DFT results

r2SCAN meta-GGA gives the O vacancy in wurtzite BeO (charge state q = 0) (remark: a lower structure may have been missed; this charge state may not be the stable one) a beryllium–vacancy separation for the 4 closest beryllium atoms of 1.60 angstrom.